{"compound": "RhPd2Cu5", "space_group": "I4/mmm", "system": "(100) surface, 3.8 Å film", "method": "r2SCAN meta-GGA", "surface energy [J/m²]": 1.79}
{"compound": "CuCoLa2O6", "space_group": "R-3, no. 148", "system": "(11-20) slab, 10.9 Å film", "method": "r2SCAN+rVV10", "remark": "doubtful: it includes the strain energy of another functional's geometry", "surface energy [J/m²]": 1.26}
{"compound": "TiTaCo2", "space_group": "P4/mmm", "system": "(110) surface, 4.0 Å film", "method": "HSEsol", "remark": "doubtful: it includes the strain energy of another functional's geometry", "surface energy [J/m²]": 2.65}
{"compound": "TiHoGe", "space_group": "P4/nmm, no. 129", "system": "(100) slab, 4.0 Å film", "method": "r2SCAN meta-GGA", "surface energy [J/m²]": 1.45}
{"compound": "SnSr2", "space_group": "Pnma, no. 62", "system": "(001) slab, 20.0 Å film", "method": "MACE-MPA-0 (machine-learned potential)", "surface energy [J/m²]": 0.45}
{"compound": "AlPdIrZr", "space_group": "F-43m, no. 216", "system": "(110) slab, 9.0 Å film", "method": "r2SCAN meta-GGA", "surface energy [J/m²]": 1.58}
{"compound": "InBi2S4I", "space_group": "C2/m, no. 12", "system": "(010) slab, 7.9 Å film", "method": "r2SCAN meta-GGA", "surface energy [J/m²]": 0.25}
{"compound": "Pd2LaMg2", "space_group": "I4/mmm, no. 139", "system": "(100) slab, 8.2 Å film", "method": "PET-OMat-S (machine-learned potential)", "surface energy [J/m²]": 0.87}
{"compound": "AgAuPdSc", "space_group": "I-4m2, no. 119", "system": "(100) slab, 8.0 Å film", "method": "DFT (PBEsol)", "surface energy [J/m²]": 1.62}
{"compound": "fcc Co", "system": "(110) slab, 8.6 Å film", "lab value": "Co (Fm-3m): mean surface energy 2.282 J/m² (high temperature, near melting point)", "method": "MEAM (force field)", "surface energy [J/m²]": 2.09}
{"compound": "Co2NbSc", "space_group": "P4/mmm, no. 123", "system": "(110) slab, 6.4 Å film", "method": "DFT-LDA", "remark": "doubtful: it includes the strain energy of another functional's geometry", "surface energy [J/m²]": 2.05}
{"compound": "RuV3", "space_group": "Fm-3m, no. 225", "system": "(110) slab, 8.4 Å film", "method": "r2SCAN+SOC", "surface energy [J/m²]": 3.02}
{"compound": "PtB", "space_group": "P-3m1, no. 164", "system": "(10-10) slab, 8.0 Å film", "method": "r2SCAN meta-GGA", "surface energy [J/m²]": 1.65}
{"compound": "GaAu", "space_group": "Pnma, no. 62", "system": "(110) slab, 4.7 Å film", "method": "PET-MAD-S 1.6 (machine-learned potential)", "surface energy [J/m²]": 0.80}
{"compound": "HfZr2Zn3", "space_group": "P4/mmm", "system": "(110) surface, 7.0 Å film", "method": "AM05", "remark": "doubtful: it includes the strain energy of another functional's geometry", "surface energy [J/m²]": 2.13}
{"compound": "Ni2La3Ge2", "space_group": "Immm, no. 71", "system": "(100) slab, 4.3 Å film", "method": "DFT (PBEsol)", "surface energy [J/m²]": 1.16}
{"compound": "Ni4Ru", "space_group": "I4/m, no. 87", "system": "(110) slab, 7.9 Å film", "method": "r2SCAN meta-GGA", "surface energy [J/m²]": 2.69}
{"compound": "ZrSc4", "space_group": "I4/m, no. 87", "system": "(110) slab, 5.1 Å film", "method": "HISS", "remark": "doubtful: it includes the strain energy of another functional's geometry", "surface energy [J/m²]": 1.41}
{"compound": "ScZr5Rh6", "space_group": "Cmmm", "system": "(010) surface, 13.8 Å film", "method": "HSE06 hybrid DFT", "remark": "doubtful: it includes the strain energy of another functional's geometry", "surface energy [J/m²]": 1.44}
{"compound": "IrAsTe", "space_group": "P2_1/c, no. 14", "system": "(110) slab, 13.1 Å film", "method": "DFT-LDA", "remark": "doubtful: it includes the strain energy of another functional's geometry", "surface energy [J/m²]": 1.68}
{"compound": "NiPtRhW", "space_group": "I-4m2, no. 119", "system": "(100) slab, 9.5 Å film", "method": "HSE06 hybrid DFT", "remark": "doubtful: it includes the strain energy of another functional's geometry", "surface energy [J/m²]": 2.99}
{"compound": "Sn2Ca6O", "space_group": "Fm-3m, no. 225", "system": "(111) slab, 11.2 Å film", "method": "SevenNet-l3i5+D3(BJ) (machine-learned potential)", "surface energy [J/m²]": 0.62}
{"compound": "TaZr2Ge2", "space_group": "P4/mbm, no. 127", "system": "(100) slab, 10.4 Å film", "method": "HSE06 hybrid DFT", "remark": "doubtful: it includes the strain energy of another functional's geometry", "surface energy [J/m²]": 2.57}
{"compound": "PaCl4", "space_group": "I4_1/amd, no. 141", "system": "(110) slab, 8.8 Å film", "method": "r2SCAN meta-GGA", "surface energy [J/m²]": 0.16}